Computed values

crystal  symmetry  system  method  net magnetic moment μ [Bohr magnetons per atom]  observed
CoCrSi2  P21  +6.75% shear strain between [001] and [010]  DFT (PBE)  0.15  -
Fe2Ni  P-3m1  -  DFT (PBE)  1.91  -
Nd2NiO4  I4/mmm  -  DFT (PBEsol)  0.80  -
fcc Co  -  AFM stacking of FM (111) layers  DFT (PBEsol)  0.00  Co (fcc, Fm-3m): saturation moment per atom = 1.7 μB (approximate value)
Mn2FeTe3  R-3c  at 4 GPa  DFT (PBE)  1.05  -
Fe3Al  Fm-3m  -  DFT (PBE)  1.49  saturation moment per atom = 1.3 μB
CoZnCr4O8  F-43m  -  DFT-LDA  1.05  -
Mn2ZnTe3  P-3m1  -1.5% uniaxial strain along [0001]  HSEsol  1.61  -